[r2SCAN-D4//ωB97X-D3(BJ)] gaseous Co(CO)2(NO)(PH3), name: dicarbonyl(nitrosyl)(phosphine)cobalt (remark: not checked against measurements; the double hybrid and the other functionals disagree): electron affinity (vertical) = 0.50 eV
[ωB97M-V//ωB97X-D3(BJ)] gaseous Mo(MeCp)2, name: bis(methylcyclopentadienyl)molybdenum (remark: not checked against measurements): electron affinity (vertical) = 0.28 eV, AEA = 0.38 eV, negative-ion vertical detachment energy = 0.54 eV